With r2SCAN+rVV10//rev-vdW-DF2, we obtain for CH3CH2O adsorbed on Ru(0001) precovered with 1.9 chd per nm² (1.59 nm² cell, chd: 1,3-cyclohexadiene) (remark: the same calculation in rev-vdW-DF2 missed its lab check on clean surfaces) a formation energy referenced to gas-phase CH₄, H₂O and H₂ of 0.95 eV.